Task: estimate the r2SCAN meta-GGA result for the antiphase boundary with (111) as its boundary plane in AuCu3 [Pm-3m, #221] (fault vector 1/2[1-10]) (remark: rough).
Answer: dilatation normal to the fault plane 0.03 Å

Q: What does ωB97M-V//r2SCAN+rVV10 give for the reaction O-H* + Ru(EtCp)2 → O-Ru(EtCp)* + EtCpH (Ru(EtCp)2 = bis(ethylcyclopentadienyl)ruthenium) at a full inhibitor layer of butyltrihydroxysilane (bound by Si(nBu)(OH)3 + H* → SiC4H11O2* + H2O; 2.8 per nm²) on amorphous SiO2 with 4.1 OH/nm² (supercell area of 1.45 nm²) (remark: not checked against measurements; one patch of a glass that a learned potential made; the slab has a lower form)?
A: The ΔE, separated reactants → adsorbed products is 1.45 eV and the energy of the separated products relative to the separated reactants is 1.62 eV.

Q: What does ωB97M-V//ωB97X-D3(BJ) give for the gas-phase dissociation TiCpMe2⁻ → TiCpMe + CH3⁻ (remark: not checked against measurements)?
A: The E_diss at 0 K is 3.07 eV.

Task: estimate the r2SCAN+rVV10 result for a free-standing (110) film of 11 cation layers cut from zinc blende (F-43m) ZnO (Miller indices referred to a 4.5 × 4.5 × 4.5 Å cell, clean surface) (remark: not checked against measurements).
Answer: cation layer 1 effective coordination number (layers numbered from the surface, mean of top and bottom) 2.9, cation layer 2 effective coordination number (layers numbered from the surface, mean of top and bottom) 4.0, cation layer 3 effective coordination number (layers numbered from the surface, mean of top and bottom) 4.0, cation layer 4 effective coordination number (layers numbered from the surface, mean of top and bottom) 4.0, cation layer 5 effective coordination number (layers numbered from the surface, mean of top and bottom) 4.0 and cation layer 6 effective coordination number (layers numbered from the surface, mean of top and bottom) 4.0

Q: What does r2SCAN+rVV10 give for a Ti atom (in Cl3Ti; bonded to 3 Cl, and to 3 Mo of the surface) of the adsorbed product of the step TiCl4 → TiCl3* + Cl* on pristine molybdenum (110) substrate (areal coverage of 0.89 per square nanometer) (remark: the product may have lower forms)?
A: The Ti-Cl bond length (min) is 2.32 Å, the largest bond length d(Ti–Cl) is 2.48 Å, the shortest Ti–Mo_surf bond distance is 2.57 Å, the max. Ti-Mo bond length (adsorbate-substrate) is 2.86 Å and the height h above the top non-H atom of the adsorbate-free slab is 2.1 Å.

Q: What does CCSD(T)//ωB97X-D3(BJ) give for gaseous VH2 (name: vanadium dihydride) (remark: not checked against measurements)?
A: The vertical IP is 8.24 eV, the adiabatic ionization energy (rearranged cation) is 6.88 eV, the vertical electron affinity EA_v is 0.65 eV, the adiabatic electron affinity is 0.71 eV and the VDE (anion) is 0.97 eV.

Task: estimate the rev-vdW-DF2 result for SiF4(a) → SiF3(a) + F(a) on the Ir(211) surface with a preadsorbed silicon density of 16.4 atoms/nm² (A = 1.09 nm²) (remark: not checked against measurements; the surface itself rearranges; the layer rearranges into a lower form than its reference; the layer is metastable).
Answer: surface reaction energy ΔE, each adsorbate in its own cell -0.71 eV

Q: What does TASK give for interstitial hydrogen near the interface of a HfO2/SiO2 stack on Si0.75Ge0.25(001) strained to the Si lattice (0.4 Å inside Si0.75Ge0.25 from interface 4, where its bottom (001) surface meets SiO2, bonds to 2 Si in charge state +1 and to 1 Si in charge state -1) (remark: one site in one model; the same calculation in HSE06 missed its lab check)?
A: The effective correlation energy U_eff at charge state 0 is -0.59 eV.